Ba1 Bi1 Ca1 Sn1 (space group Pmmm, No. 47) by HSE06 hybrid DFT → bulk modulus 34 GPa
ordered TiS1.5Se0.5 (space group C2/m, No. 12) by DFT-LDA → density of states within about 0.4 eV of the Fermi level 0.320 states/eV per atom
Cl5 F1 O2 W2 (space group C2/m, No. 12) by HSE06 hybrid DFT → calculated band gap 0.0 eV
In1 N1 Sc2 (space group P6_3/mmc, No. 194) by r2SCAN meta-GGA → density 5.298 g/cm³, mean distance to the nearest neighbour 2.461 Å, lattice constant a 3.269 Å, lattice constant c 14.82 Å, mean distance from the Sc site to its 3 nearest neighbours 2.237 Å
Fe1 O3 Pt1 (space group R-3, No. 148) by r2SCAN meta-GGA (remark: not the ground state) → formation energy -0.9 eV per atom
Ge1 O6 Pt2 (space group C2/m, No. 12) by TM → electron effective mass 0.89 electron masses
As2 Cd1 Cu1 Hg1 O8 (space group P1, No. 1) by B3LYP → largest spin moment on one atom 0.711 μB
ordered Mg0.5Zn0.5O (space group P3m1, No. 156), 4/4 superlattice by DFT (PBEsol) → volume 12 Å³ per atom
Ba2ZnTe2F2 (space group P-4m2) by r2SCAN meta-GGA → lowest optical phonon at the zone centre (negative if imaginary) 62.93 cm⁻¹
ZnSiN2 (zinc silicon nitride) (space group R3m, No. 160) by PET-MAD-S 1.6 (machine-learned potential) → formation energy -0.7 eV per atom
As1 Mg1 P1 Si1 (space group I2_12_12_1, No. 24) by r2SCAN meta-GGA → calculated band gap 1.6 eV
Cs1 F3 Ge1 (space group P2_1/m, No. 11) by SevenNet-l3i5+D3(BJ) (machine-learned potential) → elastic Debye temperature 156.5 K